First-principles data

Task: estimate the DFT-r2SCAN result for an In atom (neighbours O at 2.04, 2.15, 2.16, 2.21 and 2.24 Å; nearest metal Zn at 3.15 Å; 2.49 Å from the defect) at an O vacancy (charge +2; the missing O was bonded to 3 In and 1 Zn; nearest metals Zn at 2.0 Å, In at 2.4 Å, In at 2.5 Å, In at 2.6 Å and In at 3.3 Å) in a-InZnO (In:Zn = 2:1) (remark: such values missed their lab check, which had only other elements; a learned potential made the glass).
Answer: quadrupole coupling C_Q of ¹¹⁵In -172 MHz and field-gradient asymmetry η 0.35